Calculated properties

GGA-PBEsol gives Ca3Cu2Mn2Sb4 (P-3m1) a lattice constant a of 4.380 Å and a lattice constant c of 15.45 Å.
GGA-PBEsol gives Co substituting for Ni in PtNi3 (P63/mmc) (1 in 18) a lattice constant a of 5.102 Å, a lattice constant c of 4.145 Å, a mean distance from the doped site to its 12 nearest neighbours of 2.538 Å and a change in volume per atom of 0.050 %.